First-principles data

| compound | system | method | remark | result |
|---|---|---|---|---|
| reaction between adsorbed acetylacetonate and adsorbed atomic oxygen forming CH3C(O)CHC(CH2)O* and OH* on Ir(100) | acac: acetylacetonate | rev-vdW-DF2 | this method missed its lab check | E_a relative to separately adsorbed reactants 0.87 eV |
| reaction Ni(acac)* + H* → Ni* + Hacac* on Ni/Si-terminated NiSi(010) (axes b < a < c) | Hacac: acetylacetone (enol), acac: acetylacetonate | RPBE//rev-vdW-DF2 | the saddle is only one stage's, and another may be higher; DFT didn't follow the whole path | E_a relative to separately adsorbed reactants 0.96 eV |
| adsorbed MoF5 reacting with adsorbed Si to give adsorbed MoF4 plus adsorbed SiF on the Si-terminated (110) surface of Mo3Si precovered with 8.9 Si per nm² | surface cell area 1.35 nm² | RPBE//rev-vdW-DF2 | only an estimate, as no saddle converged | E_a relative to separately adsorbed reactants 0.19 eV |
| reaction MoH2Cp2* + O* → MoH2(Cp)* + cyclo[CH(O)CHCHCHCH]* on Mo(110) precovered with 6.8 O per nm² | surface cell area 1.75 nm² | r2SCAN+rVV10//rev-vdW-DF2 | the same calculation in rev-vdW-DF2 missed its lab check on clean surfaces' barriers; an adsorbate's ring lies on the surface, and has nearly left its metal; the barrier may be far too high, as the path may not begin at the reactant's lowest pose; the barrier may be too low, as DFT didn't follow the whole path; DFT didn't follow the whole path | E_a relative to separately adsorbed reactants 1.83 eV |
| MoF6* + SiI3* → MoF5* + SiFI3* on Mo/Si-terminated t-MoSi2(110) | - | optB88-vdW//rev-vdW-DF2 | the same calculation in rev-vdW-DF2 missed its lab check; the path may rise further; only an estimate, as no saddle converged | E_a relative to separately adsorbed reactants 0.43 eV |
| WO2Cl2* + AlH2* → AlH2Cl* + WO2Cl* on W(110) | - | RPBE//rev-vdW-DF2 | a pose with a barely broken bond is lower; an earlier saddle may be higher | E_a relative to separately adsorbed reactants 0.00 eV |
| the reaction SiBr* + H* → HBr* + Si* on Si-terminated ZrSi2(021) (axes c < a < b) | - | optB88-vdW//rev-vdW-DF2 | the same calculation in rev-vdW-DF2 missed its lab check; only an estimate, as no saddle converged | E_a relative to separately adsorbed reactants 1.77 eV |
| Langmuir–Hinshelwood step Ni(tmeda)Cl2* + AlI3* → Ni(tmeda)Cl* + AlClI3* on Al-terminated Ni2Al3(10-11) | tmeda: tetramethylethylenediamine | optB88-vdW//rev-vdW-DF2 | the same calculation in rev-vdW-DF2 missed its lab check; further bonds break past the saddle | E_a relative to separately adsorbed reactants 0.28 eV |
| CHCCHCHCHCC* + O* → CCCHCHCHCC* + OH* on Rh(100) | - | RPBE//rev-vdW-DF2 | - | E_a relative to separately adsorbed reactants 1.34 eV |
| reaction Si2H6* + Cl* → SiH3SiH2* + HCl* on Si-terminated IrSi(011) (axes b < a < c) precovered with 8.9 Cl per nm² | surface cell area 1.57 nm² | rev-vdW-DF2 | this method missed its lab check on clean surfaces' barriers | E_a relative to separately adsorbed reactants 1.38 eV; activation energy of the reverse reaction from the separately adsorbed products 2.21 eV |